r2SCAN with independent particles and HSE06's gap run on Sb2O2ICl (space group P-1, no. 2) finished: absorption coefficient at 350 nm = 11.49 per μm